tetragonal ordered Mg0.75Hg0.25Te (I-42m) was studied in r2SCAN meta-GGA, where its weight loss as magnesium in the first decomposition step equals 4.7 %. Within r2SCAN meta-GGA, rhombohedral Mg4Pt2Ag (R-3m) is found to have a weight loss as magnesium in the first decomposition step of 2.0 %.